DFT results

ordered In0.5Ga0.5P (P4/mmm) by TPSS (remark: doubtful: it includes the strain energy of another functional's geometry) => enthalpy of mixing ΔH_mix from the Fm-3m end members InP and GaP 50.47 meV atom⁻¹